First-principles data

Mg2LiTlSe4 (space group Cm) | r2SCAN meta-GGA | average Tl-site bond length (4 nearest neighbors): 2.683 angstrom
Li2TlAlSe2S2 (space group C2) | HSE06 hybrid DFT | average Tl-site bond length (4 nearest neighbors): 2.606 angstrom